A neutral Ni monovacancy (next to 1 Ge and 11 Ni) in Ni8Ge (space group I4/mmm, No. 139) (calculated in a cell of 27 atoms) was studied in BEEF-vdW, where its density of states within about 0.4 eV of the Fermi level equals 1.437 states/eV per atom, its net spin moment of the cell equals 7.141 μB and its largest spin moment on one atom equals 0.419 μB.
Within r2SCAN meta-GGA, a substitutional Ag impurity at the Ni site (site 2 of 6) in Fe3Co2PtNi6 (space group P3m1, No. 156) (5.56% Ag doping) is found to have a density of states within about 0.4 eV of the Fermi level of 0.983 states/eV per atom, a spin polarisation near the Fermi level of -71.28 %, a net spin moment of the cell of 50.14 μB and a largest spin moment on one atom of 3.020 μB.